DFT results

| Formula | Symmetry | System | Theory | Isotropic part of the ¹⁷O hyperfine tensor [MHz] | Oxygen-17 anisotropic hyperfine constant b, defined by A∥ = a + 2b [MHz] | Nuclear quadrupole coupling constant of ¹⁷O [MHz] | Asymmetry parameter η | Voronoi spin population of the atom [electrons] | Atomic s spin population ρ<sub>s</sub> (PAW sphere) [electrons] |
|---|---|---|---|---|---|---|---|---|---|
| monoclinic HfO<sub>2</sub> | P2<sub>1</sub>/c, #14 | (Al<sub>Hf</sub> + V<sub>O</sub>) complex, charge 0, spin 1/2, on the O site with 3 Hf at a mean 2.08 Å, about C1 symmetry, nucleus: O with 3 Hf at 2.05 to 2.13 Å, 4.51 Å from the atom with the most spin | hybrid DFT (HSE06) | -12.4 | -4.12 | 1.94 | 0.20 | 0.055 | 0.001 |